Crystal  System  Method  Remark  Apparent reaction barrier measured from the isolated neutral dangling bond and gaseous H2S [eV]
Si₂Ge-back-bonded Ge dangling bond near the interface of SiO2 with strain-free Si0.5Ge0.5(001)  0.9 Å into the Si0.5Ge0.5 from interface 1, total charge 0, reaction: Ge• + H2S → Ge-SH + H  r2SCAN+rVV10  one path at one site in one model; the released atom ends up bonded, not free; the top is that of the reactants' approach, before the bond breaks; r2SCAN's zero-point terms may not suit the hybrids; not checked against measurements  0.60
Ga dangling bond back-bonded to three N atoms near the interface of SiO2 on the polar faces of Al0.25Ga0.75N  0.6 Å into the Al0.25Ga0.75N from interface 1, the metal face, (0001), of Al0.25Ga0.75N against SiO2, total charge 0, reaction: among the atoms of Ga• + H2S, a step that breaks Ga-O and S-H and forms Al-S, Ga-O and O-H  HISS  one path at one site in one model; a more direct path may be much lower; more than one step, with one saddle converged; not checked against measurements  1.01